Calculated properties

| crystal | space group | case | functional | remark | result |
|---|---|---|---|---|---|
| In in place of one Al atom 4.9 Å below the Al/Sc-terminated Al3Sc(111) surface | - | - | rev-vdW-DF2 | this method missed its lab check on pure metals | substitution energy of In for Al (In referenced to gas-phase InH3 minus 3/2 H2, Al to solid Al) -1.70 eV |
| clean (111) facet of Cu2O | - | ordered monolayer of the phosphonic acid C11H25O3P (R-PO(OH)2 → RPO3H* + H*, R = undecyl, H* on a surface anion), coverage 3.23 molecules nm⁻², 1 per surface cell | rev-vdW-DF2 | this kind of calculation missed its lab check; such tilts were far too large; a non-stoichiometric surface may be more stable; includes a rearrangement of the surface | chain tilt angle from the surface normal 52 ° |
| amorphous oxide of In and Zn in the atomic ratio 1:3 | - | O atom (bonded to 4 Zn; 3.14 Å from the defect) at interstitial H (charge -1; as H on metal; nearest metals Zn at 1.6 Å, Zn at 1.8 Å, In at 2.2 Å, Zn at 2.6 Å and Zn at 3.4 Å) | HSE06 on r2SCAN geometries | such values missed their lab check; a learned potential made the glass; usually not the lowest form at this charge; includes a lasting rearrangement of the glass | C_Q (e²qQ/h) of ¹⁷O -2.33 MHz |
| a-InGaZnO (In:Ga:Zn = 5:1:6) with one O atom replaced by F | - | in place of an O atom that was bonded to Zn at 1.90 and 1.93 Å and In at 2.09 Å, Fermi level at the bottom of the conduction band, with 1/2 F2 and 1/2 O2 as references | HISS | a learned potential made the glass; not checked against measurements; one site in one model; the ion has left its site, so it's more like an interstitial near a neutral vacancy; includes a lasting rearrangement of the glass | E^f (q = -1) 0.28 eV |
| Pt/Cu(100) (single adatom) | - | - | RPBE | the same calculation in r2SCAN+rVV10 missed its lab check on barriers | E_a for hopping along the fast-diffusion direction 0.913 eV; barrier for replacement of a surface-layer atom by the adatom (exchange process) 0.709 eV |
| transition state for the insertion reaction SiHCl3 + SiF2 → SiHCl2SiClF2 in the gas phase | - | on the singlet potential energy surface | ωB97X-D3(BJ) | - | r_Si–Cl (breaking bond) 2.19 Å; Si–Cl Mayer BO (bond being broken) 0.83; incipient Si–Si bond length 2.53 Å; Mayer bond order of the forming Si-Si bond 0.60; length of the developing silicon–chlorine bond 2.47 Å; Mayer bond order of the incipient Si···Cl bond 0.48 |
| Si(100)-(2×1), with one OH and one H on each dimer, and every OH on the same side of the row | - | surface Si atom (bonded to O and 2 Si, and to N of the adsorbate; 1.4 Å below the adsorbate-free surface's top heavy atom) beside reacted Sn(NMe2)4 (split into C6H19N3Sn (with H from the slab, on Si) and C2H6N (on Si)), coverage 0.85 per nm² | r2SCAN on r2SCAN+rVV10 geometries | other products may be lower | Bader effective charge of silicon in the ground state 1.52 e; QTAIM charge of Si in the presence of the core hole, including the hole's charge 0.78 e |
| B1 MgO with 2 substitutional Be on the Mg sublattice per 16-formula-unit supercell | - | one quasi-random cell, (111) film clamped to the lattice of TiN, space group P1, pseudocubic axes a ≤ b ≤ c | r2SCAN+rVV10 | not checked against measurements | a 4.193 Å; b-axis lattice constant 4.194 Å; lattice constant c 4.216 Å; volume per formula unit 18.53 Å³; maximum deviation of the cell angles from 90° 1.3 ° |
| adsorbate-free Co (0001) facet | - | surface Co atom (bonded to 9 Co, and to C of the adsorbate; 0.1 Å above the adsorbate-free surface's top heavy atom; one of 3 alike) beside reacted AlMe2Cl (split into CH3Al (on Co), CH3 (on Co) and Cl (on Co)), θ = 1.19 nm⁻² | PBEsol ΔSCF on r2SCAN+rVV10 geometries | its lab check passed, but had no case like this; other products may be lower; about the mean of a spin-split line | E_B(Co 2p3/2) − E_B(substrate Co 2p3/2) -0.13 eV |
| Ca-doped t-ZrO2 (P42/nmc) with 3.12% cation substitution, 1.56% charge-compensating and 3.12% uncompensated O vacancies per O site | - | stress-free, Zr31CaO61 SQS supercell, one configuration | r2SCAN+rVV10 | not checked against measurements | B_VRH 189 GPa; Hill-averaged shear modulus 71 GPa |
| B3-type Al0.67Sc0.33N with Ga at 50% cation-site occupancy | - | stress-free, Ga24Sc16Al8N48 SQS supercell, one configuration | r2SCAN+rVV10 | - | effective coordination number of gallium 4.0; mean Ga bond length 1.963 Å; effective coordination number of scandium 4.0; mean Sc bond length 2.074 Å; effective coordination number of aluminum 4.0; mean Al bond length 1.908 Å |
| Pt2 supported on 4H-SiC(0001) with one H bonded to every surface Si atom | - | lowest-energy configuration found, surface reaction allowed | HSE06+D3(BJ)//r2SCAN+rVV10 | the same calculation in r2SCAN+rVV10 missed its lab check; it reacts with the surface, and a lower structure may well be missing | energy released per atom when isolated adatoms aggregate into the cluster (positive if exothermic) 0.36 eV; binding energy per atom relative to free atoms (positive = bound) 4.44 eV |
| Zn-doped m-ZrO2 (P21/c), 3.12 cat% Zn, with 1.56% compensating O vacancies | - | stress-free, Zr31ZnO63 SQS supercell, one configuration | HSE06 on r2SCAN+rVV10 geometries | not checked against measurements | relative energy with respect to the ferroelectric Pca2_1 phase -62.8 meV per formula unit |
| ordered Hf0.5Zr0.5O2 | Pc | C–vacancy defect pair (CO–VO), polar orthorhombic phase, Hf and Zr in alternate (001) planes, charge -1, spin 1/2, on the O site with 1 Hf and 2 Zr at a mean 2.11 Å and the O site with 2 Hf and 2 Zr at a mean 2.19 Å, about C1 symmetry, nucleus: O with 2 Zr at 2.06 to 2.13 Å and 1 Hf at 2.14 Å, 2.13 Å from the atom with the most spin | r2SCAN on HSE06 geometries | this charge is never the stable one; in a test radical the isotropic part was over 25% off the all-electron value | a_iso(¹⁷O) -8.20 MHz; axial component of the ¹⁷O hyperfine tensor, (A∥ − A_iso)/2 -3.09 MHz |
| β-Si3N4(0001) surface with 6.0 NH2 and 6.0 NH groups per nm² | - | C atom (bonded to 3 F and C; C-F 1.32 to 1.36 Å, C-C 1.55 Å) of intact adsorbed hexafluoroacetylacetone (enol), θ = 0.67 nm⁻² | PBEsol ΔSCF on r2SCAN+rVV10 geometries | not checked against measurements; at best metastable, as a reacted form is lower; less sure, as electrons probably drifted into a level that the hole pulls down | C 1s XPS chemical shift vs. gas-phase Hhfac (reference C bound to 3 F and C, heavy-neighbor distances 1.34, 1.34, 1.34 and 1.52 Å) -3.20 eV |
| interstitial H near the interface of Si3N4 on the polar faces of Al0.25Ga0.75N | - | 3.6 Å into the Al0.25Ga0.75N from interface 1, the metal face, (0001), of Al0.25Ga0.75N against Si3N4, bonded to 1 N at charge +1, bonded to 1 Al + 2 Ga at charge -1 | HSE06 hybrid DFT | one site in one model; its depth differs with its charge | net spin magnetic moment in charge state -1 0.00 Bohr magnetons; closest-neighbor bond length of the H atom, to Al, charge state -1 1.758 Å; IAO partial charge on H (charge state -1) -0.28 e |
| gas-phase ion-pair formation e⁻ + GaCl2(Me-amd) → GaCl(Me-amd)⁺ + Cl⁻ + e⁻ | - | Me-amd: N,N'-dimethylacetamidinato | ωB97M-V//ωB97X-D3(BJ) | not checked against measurements | E_th (thermochemical, 0 K) 6.96 eV |
| single Ta atom on freestanding h-BN monolayer with a 21.8° tilt grain boundary of pentagon-heptagon (5-7) pairs containing N-N bonds | - | - | RPBE on r2SCAN+rVV10 geometries | not checked against measurements | activation energy for penetration of the sheet from its lowest-energy site 5.37 eV |
| dipolar dissociation (DD) channel e⁻ + GeF(OH)2 → F⁻ + [Ge(OH)2]⁺ + e⁻ (gas phase) | - | - | ωB97M-V//ωB97X-D3(BJ) | not checked against measurements | E_th (thermochemical, 0 K) 9.42 eV |
| InGaZnO4 | P2/m | Zn on Ga's site, with its cations ordered, net spin 2 μB at charge +1 and 1 μB at charge 0, in a metastable form at charge +1 | HSE06 hybrid DFT | - | transition level ε(+/0) measured from the VBM 0.03 eV; transition level ε(+/0) measured down from the CBM 2.99 eV |
| Ru | Fm-3m | rhodium replacing ruthenium at the intrinsic stacking fault on the (111) plane | r2SCAN (VASP) | not checked against measurements | segregation energy at the site closest to the fault plane (negative = bound) 0.214 eV; minimum segregation energy among sites near the fault, negative if attractive -0.019 eV |
| a-HfO2 (6.7 OH/nm²) | - | reaction [C2H2N3]* + Hf(NMe2)4 → NMe2* + [C2H2N3]Hf(NMe2)3* (Hf(NMe2)4 = tetrakis(dimethylamido)hafnium) at a full inhibitor layer of 1,2,4-triazole (bound by triazole + OH* → C2H2N3* + H2O; 4.2 per nm²), less one molecule per cell,, supercell area 1.19 nm², p_gas = 10 Pa | transition-state theory on HSE06-D3(BJ)//r2SCAN+rVV10 | not checked against measurements; from a constrained structure, not a true saddle; one patch of a glass that a learned potential made; with estimated vibrations | log10 of the surface reaction rate constant relative to the adsorbed state, k in s⁻¹, T = 250 °C 2.4 |
| gas-phase dissociation SnMe3(NSi2H6) → SnMe2(NSi2H6) + CH3 | - | - | r2SCAN-D4//ωB97X-D3(BJ) | not checked against measurements | 0 K bond dissociation energy 2.65 eV |
| gas-phase bond fission of AlH2(OH) yielding AlH(OH) + H | - | - | B2GP-PLYP-D3(BJ)//ωB97X-D3(BJ) | not checked against measurements | 0 K bond dissociation energy 3.51 eV |
| Ti in place of one Si atom 4.4 Å below the Co/Si-terminated CoSi(100) surface | - | - | BEEF-vdW on rescaled rev-vdW-DF2 geometries | the same calculation in rev-vdW-DF2 missed its lab check on pure metals; the clean slab may be magnetic | E_sub (Ti replacing Si, solid Ti and Si as references) 0.19 eV |
| gaseous AlH2(OEt) | - | name: ethoxodihydridoaluminium | ωB97X-D3(BJ) | - | zero-point energy 2.298 eV |
| gas-phase bond fission of C4F10 yielding CF3CFCF2CF3 + F | - | parent molecule: decafluorobutane | PBE0-D3(BJ)//ωB97X-D3(BJ) | not checked against measurements | 0 K bond dissociation energy 4.70 eV |
| isolated neutral Al–Sb atom pair | - | lowest state found, impact parameter b = 0, vs. E_cm | scalar-relativistic ωB97M-V | not checked against measurements | minimum interatomic separation R_min in a collision at 1000 eV 0.541 Å |
| AlSb | - | C dopant on a Sb site (CSb), -1 charge state, 1 × 10²⁰ defects per cm³, excluding phonon scattering by free carriers | PBEsol (partly with r2SCAN force constants) + T-matrix and Boltzmann transport | the same calculation in r2SCAN missed its lab check on dopants that give free carriers | mean phonon-defect scattering rate at 0.5 THz (mass perturbation only) 0.063 ns⁻¹; mean phonon-defect scattering rate at 1 THz (mass perturbation only) 1.0 ns⁻¹; mean phonon-defect scattering rate at 1.5 THz (mass perturbation only) 8.1 ns⁻¹; mean phonon-defect scattering rate at 2 THz (mass perturbation only) 32 ns⁻¹; mean phonon-defect scattering rate at 3 THz (mass perturbation only) 140 ns⁻¹ |
| a free-standing (110) film of 4 cation layers cut from rutile (P42/mnm) TiO2 | - | in-plane lattice relaxed, with areas as cut, bare | r2SCAN+rVV10 | the same calculation in HSE06 missed its lab check; the k-mesh can miss a band edge | IP (bulk VBM, average of both sides) 7.46 eV |
| the gas-phase dissociative electron attachment e⁻ + NO3 → NO2⁻ + O | - | parent molecule: the neutral radical of the nitrato ligand | CCSD(T)//ωB97X-D3(BJ) | not checked against measurements | E_th (thermochemical, 0 K) -0.29 eV |
| MoO(C2H4)Cl2* dissociation into MoOCl2* and C2H4* on Mo(110) | - | - | harmonic transition-state theory on rev-vdW-DF2 | this method missed its lab check on barriers; further bonds break past the saddle | log10(k_f/s⁻¹) at 200 °C 6.4; log10(k_f/s⁻¹) at 300 °C 7.6; log10(k_f/s⁻¹) at 400 °C 8.5; log10 of the reverse reaction rate per site in s⁻¹ at unit coverages and 300 °C 6.1 |